At the LDA level, a (100) slab of indium selenide (In3Se2) in Fdd2 (12.1 Å thick layer) (remark: doubtful: it includes the strain energy of another functional's geometry) shows a surface energy per unit area of 0.41 J/m^2.
According to PBEsol, a (001) slab of Nb-Au compound NbAu2 in Cmcm (9.6 Å thick layer) (remark: doubtful: the cells may differ in a second way, such as a distortion that only some of them made, so their differences needn't come from the stated change) has a surface energy per unit area of 1.22 J/m^2.
According to PET-OMat-S (machine-learned potential), a (10-11) slab of Co-Cu compound CoCu in R-3m (4.3 Å thick layer) has a surface energy per unit area of 1.91 J/m^2.
According to PBEsol, a (010) slab of V-W compound V4W5 in C2/m (8.6 Å thick layer) has a surface energy per unit area of 3.28 J/m^2.
According to HSE06, a (100) slab of Mg-Sn compound Mg7Sn in I4/mmm (4.5 Å thick layer) (remark: doubtful: it includes the strain energy of another functional's geometry) has a surface energy per unit area of 0.73 J/m^2.
At the HSE06 level, the (11-20) surface of Zr4CSb2As in P-3m1 (7.2 Å film) (remark: doubtful: it includes the strain energy of another functional's geometry) shows a surface energy per unit area of 1.47 J/m^2.
According to rSCAN, the (110) antifluorite dimagnesium germanide surface (6.7 Å thick layer) (remark: doubtful: it includes the strain energy of another functional's geometry) has a surface energy per unit area of 0.92 J/m^2.
According to SG4, a (10-10) slab of yttrium rhodium silicide (Y2Rh3Si) in P63/mmc (14.2 Å thick layer) (remark: doubtful: it includes the strain energy of another functional's geometry) has a surface energy per unit area of 1.93 J/m^2.
At the HISS level, the (100) AcHO2 surface in P21 (17.0 Å thick layer) (remark: doubtful: it includes the strain energy of another functional's geometry) shows a surface energy per unit area of 0.52 J/m^2.
At the HSE06 level, the (110) surface of NiAlS2 in I-42d (3.7 Å film) (remark: doubtful: it includes the strain energy of another functional's geometry) shows a surface energy per unit area of 0.29 J/m^2.
According to PBEsol, a (100) slab of Ba-Ag-Zn compound BaAg2Zn2 in I4/mmm (7.1 Å thick layer) has a surface energy per unit area of 0.73 J/m^2.
At the r2SCAN+SOC level, the (100) CuNpPO surface in P4/nmm (3.7 Å thick layer) (remark: doubtful: it includes the strain energy of another functional's geometry) shows a surface energy per unit area of 0.94 J/m^2.
At the r2SCAN+rVV10 level, the (11-20) CoSrAsO6 surface in P312 (9.7 Å thick layer) shows a surface energy per unit area of 0.92 J/m^2.
According to PBEsol, the (11-20) surface of Sc2C in P-3m1 (11.5 Å film) has a surface energy per unit area of 1.72 J/m^2.
According to SevenNet-l3i5 (machine-learned potential), the (100) surface of AgZn2AlSe4 in I-42m (5.8 Å film) has a surface energy per unit area of 0.48 J/m^2.
According to HSE06, a (100) slab of barium gallium germanide (BaGa2Ge2) in I4/mmm (4.5 Å thick layer) (remark: doubtful: it includes the strain energy of another functional's geometry) has a surface energy per unit area of 0.62 J/m^2.
According to HSE06, the (10-11) surface of Ta6V7 in R-3m (12.8 Å film) (remark: doubtful: it includes the strain energy of another functional's geometry) has a surface energy per unit area of 2.94 J/m^2.
At the HSE06 level, a (101) slab of Ta-Ru-Al compound Ta2Ru3Al in P4/mmm (5.9 Å thick layer) (remark: doubtful: it includes the strain energy of another functional's geometry) shows a surface energy per unit area of 3.13 J/m^2.
According to r2SCAN+D3(BJ)+SOC, a (100) slab of cadmium zinc telluride (CdZn4Te5) in I-4 (14.6 Å thick layer) (remark: doubtful: it includes the strain energy of another functional's geometry) has a surface energy per unit area of 0.70 J/m^2.
At the HSE12 level, a (110) slab of Y-Sc-Al compound Y5ScAl4 in P4/mmm (5.0 Å thick layer) (remark: doubtful: it includes the strain energy of another functional's geometry) shows a surface energy per unit area of 1.13 J/m^2.
According to HSE06, a (110) slab of Mg-Au-Al compound MgAu7Al2 in I4/mmm (8.5 Å thick layer) (remark: doubtful: it includes the strain energy of another functional's geometry) has a surface energy per unit area of 0.92 J/m^2.
According to optB88-vdW, the (100) surface of Ba2In3Bi2 in C2/m (17.3 Å film) (remark: doubtful: it includes the strain energy of another functional's geometry) has a surface energy per unit area of 0.43 J/m^2.
According to HSE06, the (11-20) surface of YZrB4 in P6/mmm (9.6 Å film) (remark: doubtful: it includes the strain energy of another functional's geometry) has a surface energy per unit area of 3.04 J/m^2.
According to HISS+SOC, a (101) slab of Ta-Rh compound TaRh in P4/mmm (18.2 Å thick layer) (remark: doubtful: it includes the strain energy of another functional's geometry) has a surface energy per unit area of 2.49 J/m^2.